Calculated properties

Formula; System; Method; Bond angle ∠(O–Se–O) [deg]
gaseous SeO2F2⁺; doublet, cation of: difluorodioxoselenium; ωB97X-D3(BJ); 114